| Compound | System | Functional | Remark | Equilibrium defect charge for any Fermi-level position in the band gap of 4H-SiC [e] |
|---|---|---|---|---|
| C on Si's site near the interface of SiO2 on 4H-SiC(11-20) | 6.8 Å into the 4H-SiC from interface 1 | r2SCAN meta-GGA | one site in one model; shallow levels aren't counted | 0.00 |